DFT results

When GaBr2I (space group #12) (same cell size and shape as ScBr2I) is calculated with DD-RSH-CAM, the calculated E_gap is 3.41 eV.

We ran PBEsol on Hf4Mn (space group #72) (remark: doubtful) and found that its length of lattice vector b is 12.71 Å.

When B4NP2As (space group #25) is calculated with HSE06+D3(BJ), the V/N is 14.0 A^3/atom.

We ran LDA on Ti2FeCo (space group #123) (same cell size and shape as Ti2FeIr) and found that its DOS near EF (about ±0.2 eV) is 1.004 states/eV per atom, its mean Fermi velocity ⟨vF⟩ is 2.513 10⁵ m/s, its electron spin polarization in an energy window around EF is 8.05 % and its highest spin magnetic moment among all atomic sites is 0.443 μB.